DFT results

P-3m1 PtTe2(0001) on F-43m BP(111)B by r2SCAN+rVV10 => shortest distance across 2.02 Å, interface dipole -0.45 eV
Bi2TeO6(010) with a Ga2AsP(001) [zincblende (100)] overlayer by r2SCAN+rVV10 => shortest distance across 1.63 Å
Pm-3m SrMnO3(100) on P-4m2 Ga2AsP(001) [zincblende (100)] by r2SCAN+rVV10 => shortest distance across 1.59 Å
Pm-3n W(111) on R3m Sb2TeSe2(0001) by r2SCAN+rVV10 => shortest distance across 2.76 Å, interface dipole -0.21 eV